{"compound": "O interstitial defect in a low-density amorphous InGaZnO₄ network (4.75 g cm⁻³)", "system": "charge 0, as a peroxide ion, with O bonded to Zn at 1.95 Å, In at 2.15 Å, and O bonded to Zn at 2.12 Å, In at 2.29 Å, In at 2.31 Å", "method": "r2SCAN", "remark": "a learned potential made the glass", "O–O bond length [angstrom]": 1.532, "maximum harmonic wavenumber ν̃_max of the defect atoms, host held fixed [1/cm]": 810, "mean q_Bader of that O [e]": -0.70}